Calculated properties

GGA-PBEsol predicts that rhombohedral Mo$_{6}$NiS$_{8}$ (R$\bar{3}$, no. 148) has a lattice parameter a of 9.250 Å, a cell length c of 10.31 Å, a density of 5.806 g/cc, an avg. NN distance r$_{NN}$ of 2.344 Å, a d$_{min}$(S–first shell) of 2.140 Å and a largest S–ligand distance in the first coordination shell of 2.470 Å.